An Al dopant on a Hf site paired with a N dopant on an O site (Al_Hf–N_O) in orthorhombic HfO2 [Pca21] (in its lowest form at each charge) was studied in r²SCAN (remark: the supercell may bias an open shell's anisotropy; not checked against measurements), where its ∂E^f/∂ε_biax, (001) plane, tensile ε > 0, q = +3, E_F = VBM equals -72 meV/% and its slope of defect formation energy vs. tensile strain, uniaxial stress along [100], charge +3, Fermi level at the valence band edge equals -59 meV/%.
Within r²SCAN, a Cr dopant on an Al site (Cr_Al) in alpha-Al2O3 [R-3c] (in its lowest form at each charge) (remark: the supercell may bias an open shell's anisotropy; not checked against measurements) is found to have a ∂E^f/∂ε_biax, (001) plane, tensile ε > 0, q = +1, E_F = VBM of 26 meV/% and a slope of defect formation energy vs. tensile strain, uniaxial stress along [100], charge +1, Fermi level at the valence band edge of 9 meV/%.